We ran r2SCAN on an O atom (neighbours Ga at 2.01 Å (which has 5 O), In at 2.11 Å (5 O), In at 2.17 Å (6 O); 2.05 Å from the defect) at an O vacancy (charge +2; the missing O was bonded to 3 In and 1 Ga; nearest metals In at 2.0 Å, In at 2.2 Å, Ga at 2.8 Å, In at 2.8 Å and In at 3.5 Å) in a-InGaZnO$_4$ (cooling rate 270 K/ps) (remark: not checked against measurements; a learned potential made the glass; the structure isn't a minimum in HSE06; includes a lasting rearrangement of the glass; without the cell's charged background, about 0.2 eV higher per unit of positive charge; with the core hole its sign may differ) and found that its O 1s binding energy shift in the initial-state approximation, relative to the O mean in the pristine film is -0.02 eV and its initial-state O 1s core-level binding energy shift relative to the same atom in the defect-free structure is 0.73 eV.
When an O vacancy holding one H (charge -1; with two electrons trapped on metals) in a-In–Ga–Zn–O with cation ratio In:Ga:Zn = 1:3:6 is calculated with r2SCAN (remark: not checked against measurements; a learned potential made the glass; without the cell's charged background, about 0.2 eV higher per unit of positive charge; with the core hole its sign may differ; some sites may ionize in a larger cell; some sites aren't minima in HSE06; some sites include a lasting rearrangement of the glass; most sites are probably less stable than at charge +1), the initial-state O 1s core-electron binding energy shift (ΔCEBE) from the same atoms in the defect-free host, averaged over O within 4 Å of the defect, mean of 12 sites sampled is -0.05 eV, the ΔBE(O 1s) (initial state, with defect minus without for the same atoms, mean over O at r ≤ 4 Å from the defect, min over 12 sites) is -0.17 eV and the initial-state O 1s core-level shift (CLS) in binding energy, averaged over O within a 4 Å radius of the defect versus the same atoms in the pristine host, highest among 12 defect sites is 0.18 eV.
When an O atom (bonded to 2 In and 1 Ga; to 3 In and 1 Ga without the defect; 3.51 Å from the defect) at interstitial H (charge +1; as a hydroxyl; nearest metals Ga at 2.3 Å, In at 2.4 Å, Ga at 2.5 Å, Ga at 2.8 Å and In at 3.0 Å) in a-In–Ga–Zn–O with cation ratio In:Ga:Zn = 2:1:1 is calculated with r2SCAN (remark: not checked against measurements; a learned potential made the glass; without the cell's charged background, about 0.2 eV higher per unit of positive charge; with the core hole its sign may differ), the O 1s binding energy shift in the initial-state approximation, relative to the O mean in the pristine film is -0.19 eV and the initial-state O 1s core-level binding energy shift relative to the same atom in the defect-free structure is 0.10 eV.
We ran r2SCAN on an O atom (bonded to 3 In and 1 Zn; 2.65 Å from the defect) at an O vacancy (charge 0; the missing O was bonded to 2 In and 2 Zn; nearest metals Zn at 1.7 Å, In at 2.0 Å, Zn at 2.3 Å, In at 2.5 Å and In at 3.2 Å) in a-In–Ga–Zn–O with cation ratio In:Ga:Zn = 3:1:2 (remark: not checked against measurements; a learned potential made the glass; it may ionize in a larger cell; with the core hole its sign may differ) and found that its O 1s binding energy shift in the initial-state approximation, relative to the O mean in the pristine film is 0.26 eV and its initial-state O 1s core-level binding energy shift relative to the same atom in the defect-free structure is 0.19 eV.
When an O atom (bonded to 1 In and 3 Zn; 3.35 Å from the defect) at interstitial H (charge +1; as a hydroxyl; nearest metals Zn at 2.4 Å, Zn at 2.4 Å, In at 2.5 Å, Zn at 2.8 Å and In at 2.9 Å) in a-In–Ga–Zn–O with cation ratio In:Ga:Zn = 5:1:6 is calculated with r2SCAN (remark: not checked against measurements; a learned potential made the glass; without the cell's charged background, about 0.2 eV higher per unit of positive charge; with the core hole its sign may differ), the O 1s binding energy shift in the initial-state approximation, relative to the O mean in the pristine film is -0.07 eV and the initial-state O 1s core-level binding energy shift relative to the same atom in the defect-free structure is 0.12 eV.
We ran r2SCAN on an O atom (bonded to 2 In and 1 Ga; 2.74 Å from the defect) at an O vacancy holding one H (charge -1; as H on metal; the missing O was bonded to 1 In, 1 Ga and 2 Zn; nearest metals In at 1.4 Å, In at 2.1 Å, In at 2.1 Å, Zn at 3.0 Å and Ga at 3.4 Å) in a-In–Ga–Zn–O with cation ratio In:Ga:Zn = 4:2:3 (remark: not checked against measurements; a learned potential made the glass; metals trap two of the electrons, and in HSE06 such forms are almost never as stable as charge +1; without the cell's charged background, about 0.2 eV higher per unit of positive charge; with the core hole its sign may differ) and found that its O 1s binding energy shift in the initial-state approximation, relative to the O mean in the pristine film is -0.18 eV and its initial-state O 1s core-level binding energy shift relative to the same atom in the defect-free structure is -0.17 eV.
When an O atom (bonded to 3 In and 1 Zn; to 3 In and 2 Zn without the defect; 3.13 Å from the defect) at an O vacancy (charge +2; the missing O was bonded to 4 In; nearest metals In at 2.1 Å, In at 2.3 Å, In at 2.6 Å, In at 2.7 Å and Zn at 3.0 Å) in amorphous indium zinc oxide with an atomic In:Zn ratio of 1:1 is calculated with r2SCAN (remark: not checked against measurements; a learned potential made the glass; includes a lasting rearrangement of the glass; without the cell's charged background, about 0.2 eV higher per unit of positive charge; with the core hole its sign may differ), the O 1s binding energy shift in the initial-state approximation, relative to the O mean in the pristine film is -0.17 eV and the initial-state O 1s core-level binding energy shift relative to the same atom in the defect-free structure is -0.23 eV.
We ran r2SCAN on an O atom (bonded to 2 In and 1 Zn; to 3 In without the defect; 2.62 Å from the defect) at interstitial H (charge -1; as a hydroxyl; nearest metals Zn at 2.4 Å, Zn at 2.5 Å, Zn at 2.6 Å, In at 2.8 Å and Zn at 3.1 Å) in a-In–Ga–Zn–O with cation ratio In:Ga:Zn = 1:1:2 (remark: not checked against measurements; a learned potential made the glass; it may ionize in a larger cell; metals trap two of the electrons, and in HSE06 such forms are almost never as stable as charge +1; without the cell's charged background, about 0.2 eV higher per unit of positive charge; with the core hole its sign may differ) and found that its O 1s binding energy shift in the initial-state approximation, relative to the O mean in the pristine film is -0.95 eV and its initial-state O 1s core-level binding energy shift relative to the same atom in the defect-free structure is -0.39 eV.
When an O atom (bonded to 1 Ga and 2 Zn; 1.59 Å from the defect) at interstitial H (charge -1; as a hydroxyl; nearest metals Zn at 2.2 Å, Ga at 2.3 Å, Zn at 2.5 Å, Zn at 2.6 Å and Zn at 2.7 Å) in amorphous gallium zinc oxide with an atomic Ga:Zn ratio of 1:5 is calculated with r2SCAN (remark: not checked against measurements; a learned potential made the glass; metals trap two of the electrons, and in HSE06 such forms are almost never as stable as charge +1; includes a lasting rearrangement of the glass; without the cell's charged background, about 0.2 eV higher per unit of positive charge; with the core hole its sign may differ), the O 1s binding energy shift in the initial-state approximation, relative to the O mean in the pristine film is -0.22 eV and the initial-state O 1s core-level binding energy shift relative to the same atom in the defect-free structure is 0.27 eV.